{"formula": "model SiOCH: methylated a-SiO₂, 2.8 Si-CH₃ nm⁻², 1.4 OH nm⁻²", "case": "reaction O-H* + AlMe3 → O-AlMe2* + CH4 (AlMe3 = trimethylaluminium), supercell area of 1.45 nm²", "xc": "ωB97M-V//r2SCAN+rVV10", "remark": "r2SCAN+rVV10 missed its lab check on barriers; one patch of a glass that a learned potential made; the slab may have a lower form", "ETS − EIS, with the adsorbed state as initial state (IS) [eV]": 0.53, "apparent activation energy relative to the separated reactants [eV]": -0.48}
{"formula": "otherwise H-covered Si(001)-2×1 with rebonded SB steps", "case": "reaction GeH4(g) → GeH3* + H* (dissociative adsorption) at two neighbouring rebonded atoms at a step's foot (bare Ge and bare Ge), 4.73 nm² cell", "xc": "r2SCAN+rVV10", "remark": "this method missed its lab check on barriers", "surface reaction barrier from the adsorbed reactant, E_act [eV]": 0.11, "TS energy vs. separated reactants [eV]": -0.18, "Ea,rev [eV]": 1.93}